Compound  System  Method  Remark  Result
amorphous InGaZnO_x (In/Ga/Zn molar ratio 1/4/1)  O atom (neighbours Ga at 1.86 Å (which has 4 O), Ga at 1.86 Å (4 O), Ga at 2.08 Å (5 O), Zn at 2.38 Å (4 O); 3.11 Å from the defect) at an O vacancy holding one H (charge -1; as H on metal; the missing O was bonded to 1 In, 1 Ga and 1 Zn; nearest metals Zn at 2.2 Å, Ga at 2.2 Å, In at 2.5 Å, Ga at 2.8 Å and Zn at 3.1 Å)  r2SCAN ΔSCF  not checked against measurements; a learned potential made the glass; it may ionize in a larger cell; metals trap two of the electrons, and in HSE06 such forms are almost never as stable as charge +1; without the cell's charged background, about 0.2 eV higher per unit of positive charge  O 1s core-level binding energy shift relative to the O average in the defect-free film 0.47 eV
sapphire (Al₂O₃)  Y_Al-Oᵢ associate, charge 0, atom: O with 1 O at 1.43 Å and 3 Al at 1.85 to 1.97 Å, bonded to the defect's own O  r2SCAN ΔSCF  such values missed their lab check  O 1s BE shift vs. pristine crystal 2.22 eV; initial-state O 1s binding-energy shift with respect to the pristine crystal 2.46 eV; final-state contribution to the O 1s core-level shift relative to the perfect crystal -0.24 eV
amine-functionalized monoclinic HfO₂(001) bearing 3.8 bridging NH₂ and 3.8 bridging OH groups per square nanometer  O atom (in ClMoO2; bonded to Mo, and to Hf of the surface) of the adsorbed product of the step N-H* + MoO2Cl2 → N-MoO2Cl* + HCl, θ = 0.95 nm⁻²  HSE06 ΔSCF on r2SCAN+rVV10 geometries  its lab check passed, but had no case like this; the surface is metastable, as it has a lower form; the product may have lower forms  O 1s binding energy shift relative to the substrate peak 0.20 eV
bare Si(111), with adatoms and rest atoms (2×2)  O atom (in CO; bonded to C) of reacted CO (inserted into a surface Si-Si bond), θ = 0.65 nm⁻²  HSE06 ΔSCF on r2SCAN+rVV10 geometries  not checked against measurements; the real surface's full reconstruction is left out; other products may be lower; less sure, as electrons probably drifted into a level that the hole pulls down  EB(O 1s) − EB(O 1s, O bonded to C in CO gas) -6.74 eV
amorphous HfO₂ on single-layer WSe₂  O atom (bonded to 3 Hf at 1.97 to 2.20 Å; 5.0 Å from the defect's centre; 3.3 Å into the amorphous HfO2 from the interface) at a Se vacancy with added 2 F (charge -2; 1.2 Å into the monolayer WSe2 from the interface) in a stack  HSE06 ΔSCF on HSE06+D3(BJ) geometries  atoms' shifts narrowly missed their lab check; one small model of the interface  defect-induced shift in the O 1s binding energy of the same atom -0.77 eV
HfO₂/SiO₂ on strained Si₀.₅Ge₀.₅(001) lattice-matched in plane to Si  O atom (bonded to 4 Hf at 2.11 to 2.33 Å; 1.9 Å into the amorphous HfO2 from the SiO2/HfO2 interface nearest the channel's upper face) in a stack  HSE06 ΔSCF  atoms' shifts narrowly missed their lab check; one small model of the interface; the alloy is an ordered stand-in; includes this model's interface dipole  shift in oxygen 1s binding energy from the average for atoms inside the amorphous SiO₂ layer atop the channel -1.19 eV
SiO₂(101) (α-cristobalite, single SiOH: 4.9 nm⁻²)  O atom (bonded to C and In; accepting 2 H bonds from O) of intact adsorbed InMe2(OiPr), θ = 0.61 nm⁻²  r2SCAN ΔSCF on r2SCAN+rVV10 geometries  not checked against measurements; at best metastable, as a reacted form is lower  core-level O 1s binding-energy shift (relative to O bonded to C and In in gaseous InMe2(OiPr)) 0.82 eV; initial-state part of the O 1s shift (relative to O bonded to C and In in gaseous InMe2(OiPr)) 1.41 eV; final-state (screening) part of the O 1s shift (relative to O bonded to C and In in gaseous InMe2(OiPr)) -0.59 eV
bare hexagonal La2O3(0001)  surface O atom (bonded to 3 La, and to Si of the adsorbate; 0.5 Å above the adsorbate-free surface's top heavy atom) beside reacted SiH2I2 (split into H2ISi (on La and O) and I (on La)), coverage 0.83 per nm²  r2SCAN ΔSCF on r2SCAN+rVV10 geometries  its lab check passed, but had no case like this; the substrate's O line converged slowly; other products may be lower; a little less sure, as it converged slowly  O 1s binding energy shift relative to the substrate peak 2.46 eV; final-state (screening) contribution to the O 1s binding energy shift from the substrate line 0.83 eV
amorphous indium zinc oxide with an atomic In:Zn ratio of 1:2  O atom (neighbours Zn at 1.89 Å (which has 3 O), Zn at 1.96 Å (4 O), Zn at 2.00 Å (4 O), Zn at 2.05 Å (4 O); 3.11 Å from the defect) at an O vacancy (charge 0; the missing O was bonded to 2 In and 2 Zn; nearest metals In at 1.5 Å, Zn at 1.9 Å, Zn at 2.4 Å, In at 2.5 Å and Zn at 2.9 Å)  LAK ΔSCF on r2SCAN geometries  not checked against measurements; a learned potential made the glass; includes a lasting rearrangement of the glass  O 1s core-level binding energy shift relative to the O average in the defect-free film 0.10 eV
amorphous Ga-Zn oxide (Ga:Zn = 2:1)  O atom (neighbours Ga at 1.84 Å (which has 3 O), Zn at 1.86 Å (3 O), Zn at 1.93 Å (4 O); 2.34 Å from the defect) at an O vacancy (charge 0; the missing O was bonded to 2 Ga and 1 Zn; nearest metals Ga at 1.5 Å, Ga at 1.6 Å, Zn at 2.4 Å, Zn at 3.1 Å and Ga at 3.2 Å)  HSE06 ΔSCF on r2SCAN geometries  not checked against measurements; a learned potential made the glass  O 1s core-level binding energy shift relative to the O average in the defect-free film -0.56 eV
amorphous gallium zinc oxide with an atomic Ga:Zn ratio of 5:1  O atom (neighbours Ga at 1.83 Å (which has 4 O), Ga at 1.87 Å (5 O), Ga at 1.93 Å (5 O); 2.48 Å from the defect) at an O vacancy holding two H (charge 0; as two H on metals; the missing O was bonded to 3 Ga; nearest metals Ga at 1.9 Å, Ga at 2.1 Å, Ga at 2.6 Å, Ga at 3.0 Å and Ga at 3.4 Å)  HSE06 ΔSCF on r2SCAN geometries  not checked against measurements; a learned potential made the glass  O 1s core-level binding energy shift relative to the O average in the defect-free film -0.02 eV
(001)-oriented monoclinic HfO₂ on amorphous SiO₂  O atom (bonded to 1 O at 1.44 Å and 2 Hf at 2.05 to 2.65 Å; 3.1 Å from the defect's centre; 0.3 Å into the monoclinic HfO2 from the interface) at Y on Hf's site (charge +1; 1.0 Å into the monoclinic HfO2 from the interface) in a stack  r2SCAN ΔSCF on HSE06 geometries  atoms' shifts narrowly missed their lab check; one small model of the interface; a final state kept from drawing electrons into an empty level  defect-induced shift in the O 1s binding energy of the same atom 3.43 eV